Computed values

Formula; Symmetry; Functional; E_f [eV atom⁻¹]
PbBrF; P4/nmm; DFT (r2SCAN); -1.86
CaMn2F6; P42/mnm, no. 136; r2SCAN+U; -3.36